DFT-PBEsol gives ZnSnO2 (space group Pm) a formation energy of -1.21 eV per atom.
DFT-PBEsol predicts that K<sub>2</sub>ScCuI<sub>6</sub> (space group Fm-3m) has a volume of 36.1 Å³ per atom.
SevenNet-l3i5 (machine-learned potential) gives IrNiGe (space group P6<sub>3</sub>/mmc) an elastic constant C44 of 44.19 GPa.
DFT-PBE predicts that Mg<sub>2</sub>PBr (space group P-6m2) has a calculated band gap of 0.00 eV.